compound  theory  decimal logarithm of the gate-oxide leakage current density [A/cm²]
TiN on 2.76 nm HfO2 and 0.4 nm SiO2, oxygen plane with 2 N, contact plane with 4 Ir  Tsu-Esaki tunnelling with the PBEsol/HSE06 barrier and PBEsol band mass  -7.75
NbC–HfO<sub>2</sub>–SiO<sub>2</sub> heterostructure with 2.8 nm of HfO<sub>2</sub>, 0.6 nm of SiO<sub>2</sub> and an oxygen plane hosting 1 N  Tsu-Esaki tunnelling with the PBEsol/HSE06 barrier and PBEsol band mass  -4.27
WC on 2.6 nm HfO2 and 0.5 nm SiO2, cap plane with 1 Y, oxygen plane with 2 C  Tsu-Esaki tunnelling with the PBEsol/HSE06 barrier and PBEsol band mass  -7.71
SiO<sub>2</sub>(0.4 nm)/HfO<sub>2</sub>(2.5 nm)/HfN heterostructure whose capping and oxygen planes respectively contain 2 Al and 2 N atoms  Tsu-Esaki tunnelling with the PBEsol/HSE06 barrier and PBEsol band mass  -11.6
ZrN/1.8 nm HfO<sub>2</sub>/0.7 nm SiO<sub>2</sub> (cap plane: 1 Zr, O-plane vacancies: 3, contact-plane vacancies: 4, 2nd plane: 2 C)  Tsu-Esaki tunnelling with the PBEsol/HSE06 barrier and PBEsol band mass  -4.23
TiC-gated stack of 2.1-nm-thick HfO<sub>2</sub> on 0.7-nm-thick SiO<sub>2</sub> whose oxygen layer contains 3 C and whose contact plane contains 3 Hf and 1 Ta  Tsu-Esaki tunnelling with the PBEsol/HSE06 barrier and PBEsol band mass  -5.76
MoC gate electrode on 2.9-nm-thick HfO<sub>2</sub> and 0.4-nm-thick SiO<sub>2</sub> with a capping plane containing 1 Al and a contact plane containing 2 Pt  Tsu-Esaki tunnelling with the PBEsol/HSE06 barrier and PBEsol band mass  -7.63